Q: What does r2SCAN give for B3 beryllium selenide?
A: The max. EO coefficient rij is 0.38 pm/V, the maximum electro-optic figure of merit n³r is 5.02 pm/V and the maximum n³r/ε with ε along the applied field is 0.67 pm/V.

Task: estimate the r2SCAN result for Sr2Rh3PtGe4 in P-4m2.
Answer: Pt-site Vzz 7.48 ×10²¹ V/m² and quadrupole asymmetry parameter for platinum 0.00

Task: estimate the r2SCAN+rVV10 shifted to the HSE06 gap result for Cs3PaTe8 in I-42m.
Answer: threshold energy for direct absorption of 10 per micrometer 2.15 eV

Task: estimate the r2SCAN+U result for HoVO3 in P21/c.
Answer: bulk modulus K 205 GPa

Task: estimate the r2SCAN+rVV10 result for the point defect V_B^{0} in Ba3SbBO3 in P63/mmc (B-rich conditions) (remark: ends as another defect, in which one Sb atom has left its own site and ends 1.3 Å from the empty one).
Answer: defect formation enthalpy ΔHf 8.05 eV

Q: What does r2SCAN+rVV10 with HSE06 band edges give for the cubic CdTe(100)/cubic PbS(100) interface (remark: this method missed its lab check)?
A: The valence band offset ΔEv (positive if lower in the substrate) is -0.08 eV and the conduction band offset ΔEc (positive if lower in the substrate) is 0.91 eV.

Task: estimate the r2SCAN+U result for Ca2NiOsO6 in P21/c.
Answer: Os-site Vzz 21.7 ×10²¹ V/m², quadrupole asymmetry parameter for osmium 0.43, magnitude of CQ(Os) 452 MHz and highest nuclear quadrupole resonance frequency of osmium 233 MHz

Q: What does r2SCAN give for the 197Au Mössbauer spectrum of YAgAu in I4mm?
A: The ΔEQ(Au) is -1.43 mm/s, the Au-site Vzz is -13.5 ×10²¹ V/m² and the quadrupole asymmetry parameter for gold is 0.00.

Q: What does r2SCAN give for Ba3BiHf2O9 in P-3m1?
A: The minimum Hf–O interatomic distance is 2.07 Å, the minimum Bi–O interatomic distance is 2.21 Å and the minimum Ba–O interatomic distance is 2.99 Å.

Q: What does r2SCAN+rVV10 give for K2Au2PaTe4 in C2/m?
A: The magnitude of CQ(Au) is 554 MHz and the highest nuclear quadrupole resonance frequency of gold is 281 MHz.

Q: What does r2SCAN with HSE06 band edges give for the point defect Gd_Ba in Ba3(BO3)P in P63/mmc (2b site (0, 0, 0.25)) (remark: further charges may be stable; 4f levels left out)?
A: The (+/0) donor level above the valence band is 2.21 eV and the (+/0) donor level below the conduction band is 0.06 eV.

Q: What does r2SCAN+rVV10 with HSE06 band edges give for Pm-3m CsPbF3(100) on P4/nmm CaHBr(001) (remark: this method missed its lab check)?
A: The conduction band offset ΔEc (positive if lower in the substrate) is 0.73 eV.

Q: What does r2SCAN with HSE06 band edges give for the point defect Pd_Hf in hafnium(IV) oxide (HfO2) in Pca21?
A: The (2+/+) double donor level above the valence band is 0.22 eV, the (2+/+) double donor level below the conduction band is 5.86 eV, the (+/0) donor level above the valence band is 0.82 eV, the (+/0) donor level below the conduction band is 5.26 eV, the (0/-) acceptor level above the valence band is 2.12 eV and the (0/-) acceptor level below the conduction band is 3.97 eV.

Task: estimate the r2SCAN result for TiW2AlC2 in P63/mmc.
Answer: minimum principal-axis bare plasma energy ħω_p,min 2.73 eV

Q: What does r2SCAN give for Cu2HgGeSe2S2 in C2?
A: The Hg-site Vzz is 9.89 ×10²¹ V/m² and the quadrupole asymmetry parameter for mercury is 0.07.

Q: What does r2SCAN+rVV10 shifted to the HSE06 gap give for RbVS2 in C2/c?
A: The α_direct at λ = 589 nm is 19 per μm.